First-principles data

Q: What does r²SCAN+rVV10 give for a gain peak (mostly the Hf-H stretch of HfH bonded to two Cl and two O) in the infrared difference spectrum (after less before, reacting groups only, field normal to the surface, 20 cm-1 line width) of the step O-HfCl3* + H2 → O-HfHCl2* + HCl (earlier: HfCl4 binds at O-H and loses Cl as HCl) on alpha-cristobalite SiO₂ (101) surface carrying 4.9 × 10¹⁴ single silanols/cm² (lateral cell size 1.6 nm²) (remark: such values missed their lab check in r2SCAN+rVV10; the product may have lower forms)?
A: The harmonic normal-mode frequency is 1680 1/cm.

Task: estimate the DFT (PBEsol) result for the 180° DW parallel to (112̄0) in R3c LiNbO₃ (Y-type domain wall, biaxial strain of -1% (⊥ c)).
Answer: domain wall width (2ξ, tanh profile) 2.5 Å